Calculated properties

| Crystal | Space group | Case | Functional | Remark | Result | experiment |
|---|---|---|---|---|---|---|
| ordered YTe<sub>0.5</sub>S<sub>0.5</sub> | R3m | I replacing Te (I<sub>Te</sub>), 1 out of 13 | DFT-r2SCAN | doubtful: the average over energy may be far from the value at the Fermi level itself, and can even change the other way | density of states within about 0.4 eV of the Fermi level 0.365 states/eV per atom | - |
| AlAuS<sub>2</sub> | P4<sub>2</sub>/m | - | MACE-MPA-0 (machine-learned potential) | - | volume 27.9 Å³ per atom | - |
| Hf<sub>3</sub>S<sub>2</sub>SeTe<sub>3</sub> | Cm | neutral Te-on-S antisite defect (Te<sub>S</sub>) (site 2 of 2), 27-atom host supercell | r2SCAN+D3(BJ) | - | density of states within about 0.4 eV of the Fermi level 0.140 states/eV per atom | - |
| Cs<sub>2</sub>O<sub>13</sub>V<sub>5</sub> | I4mm | neutral Cs vacancy defect (Va<sub>Cs</sub>), 40-atom host supercell, chemical potentials taken from the elemental phases | r2SCAN+rVV10 | doubtful: it includes the strain energy of another functional's geometry | defect formation energy 4.58 eV | - |
| vanadium | Pm-3n | (001) slab, d<sub>slab</sub> = 11.2 Å | MEAM (force field) | - | surface energy 2.37 J/m² | V (bcc, Im-3m): mean surface energy = 2.5 J/m² |
| Al<sub>2</sub>B<sub>3</sub>GaN<sub>6</sub> | P31m | (10-10) slab, d<sub>slab</sub> = 4.3 Å | DFT (LDA) | doubtful: it includes the strain energy of another functional's geometry | surface energy 1.77 J/m² | - |
| Ag<sub>2</sub>GaGeSr | I4mm | (100) slab, d<sub>slab</sub> = 9.0 Å | PBEsol+D3(BJ) | - | work function 3.61 eV | - |
| AgCu<sub>2</sub>Ni<sub>2</sub> | Fmm2 | - | EAM (force field) | - | volume 12.8 Å³ per atom | - |
| GeLaMn | P4/nmm | neutral Ge vacancy defect (v<sub>Ge</sub>), 24-atom host supercell | DFT-HSE06 | - | net spin moment of the cell 28.59 μB; largest spin moment on one atom 3.982 μB | - |
| Ag<sub>2</sub>Au<sub>2</sub>Sn | Cm | - | SOGGA | - | volume 17.6 Å³ per atom | - |
| Al<sub>2</sub>In<sub>3</sub>Te<sub>6</sub>Y | C2/m | - | mBEEF | - | density of states within about 0.4 eV of the Fermi level 0.177 states/eV per atom | - |
| Bi<sub>2</sub>NiRb<sub>2</sub> | Cmcm | - | DFT-HSE06 | - | largest spin moment on one atom 0.047 μB | - |